PdSn$_3$P$_4$ (Fmm2)
functional: SevenNet-l3i5 (machine-learned potential)
cell volume per atom: 25 Å³/atom

mu-Nb$_7$Co$_6$, +1% axial strain in the [1-100] direction
functional: r²SCAN
cell volume per atom: 14 Å³/atom

KRbMnF$_5$ (Pmmm)
functional: r²SCAN
maximum site-projected spin moment: 3.727 μB

Au$_4$Cu$_3$Zn (I4/mmm)
functional: GGA-PBEsol
B$_0$: 164 GPa

Pd$_5$Cu$_4$ (I4/mmm)
functional: EAM (force field)
softest optical mode frequency at q = 0 (negative if unstable): 110.8 1/cm

Pt$_7$Al (Fm-3m), pressure: 4 GPa
functional: r²SCAN
remark: doubtful
DOS within ~0.2 eV of E$_F$: 1.002 states/eV per atom

sulfur dioxide (SO$_2$) (Aea2), +2% [010] uniaxial strain, lateral dimensions fixed
functional: B1WC
computed band gap: 4.5 eV

V$_3$Se$_2$Te$_4$ (P-6m2)
functional: r2SCAN+rVV10
net magnetic moment μ: 0.3 μB per atom